Calculated properties

Q: What does PBE give for ZrTa2WC4 (space group No. 65)?
A: The cell length a is 6.358 Å, the unit-cell parameter b is 9.000 Å and the unit-cell parameter c is 3.185 Å.

Q: What does PBEsol give for L12 LaPb3 (remark: doubtful: the average over energy may be far from the value at the Fermi level itself, and can even change the other way)?
A: The N(E) within ~0.4 eV of EF is 0.642 states/eV per atom.

Q: What does LDA give for an ultrathin sheet of Ge4S2SeTe (space group No. 6) (1-layer)?
A: The cleavage energy Ecl is 0.6 J/m^2.

Q: What does GLLB-SC give for a (11-20)-oriented PbSnSTe surface (space group No. 160) (d_slab = 8.8 Å)?
A: The calculated band-gap energy is 1.9 eV.

Task: estimate the vdW-DF-cx result for a (11-20)-oriented CdHgZn2S4 surface (space group No. 156) (d_slab = 6.0 Å).
Answer: EA 3.8 eV

Task: estimate the PBEsol result for In2Al3B3N8 (space group Pm).
Answer: ε∞ (isotropic average) 5.924 and polarization-averaged long-wavelength refractive index 2.434

Q: What does PBE give for a neutral missing Mg atom (v_{Mg}) (site 1 of 2) in Mg3ZnO4 (space group No. 65) (32-atom host supercell, chemical potentials taken from the elemental phases) (remark: doubtful: it includes the strain energy of another functional's geometry)?
A: The ΔEf is 7.3 eV.

Task: estimate the PBEsol0 result for the (100) surface of Ca4P2O (space group I4/mmm) (4.5 Å film).
Answer: calculated band-gap energy 2.3 eV

Q: What does r2SCAN give for a (100)-oriented IrPtSi2 surface (space group No. 31) (d_slab = 5.3 Å)?
A: The N(E) within ~0.4 eV of EF is 0.394 states/eV per atom.

Task: estimate the PBEsol result for a neutral C interstitial in YB6 (space group Pm-3m) (28-atom cell, Y-rich).
Answer: ΔEf 3.4 eV

Task: estimate the PBE result for a (0001)-oriented C40 TaSi2 surface (space group No. 181) (d_slab = 10.9 Å) (remark: doubtful: it includes the strain energy of another functional's geometry).
Answer: surface formation energy 2.3 J/m^2

Q: What does PBEsol give for TiNb2CN2 (space group Imm2)?
A: The cell length a is 3.065 Å, the unit-cell parameter b is 4.337 Å, the unit-cell parameter c is 9.299 Å, the density is 7.355 g cm⁻³, the mean nearest-neighbour distance is 2.145 Å and the shortest interatomic distance is 2.094 Å.

Q: What does PBEsol give for Te substituting for Se in MnSe (space group R-3m) (1 in 14)?
A: The cell length a is 3.770 Å, the unit-cell parameter c is 9.179 Å, the mean distance between the dopant and its 6 nearest neighbours is 2.805 Å and the change in cell volume per atom is 1.304 %.

Q: What does LDA give for an I-on-Se substitution (I_{Se}) in ferroselite (FeSe2) (1 in every 16 substituted) (remark: doubtful: the moment doesn't fit the electron count, so bands are partly filled on this k-mesh)?
A: The total magnetization of the cell is 0.860 μ_B and the maximum local spin moment is 0.146 μ_B.

Q: What does PBEsol give for TiAlSi (space group No. 43)?
A: The volume per atom is 15 Å3/atom.

Task: estimate the r2SCAN result for Sc3AlIn2N6 (space group Pmm2) (remark: doubtful: the cell and its end members may not have kept one structure).
Answer: mixing enthalpy with respect to Pmm2 ScInN2 and Pmm2 ScAlN2 47.44 meV/atom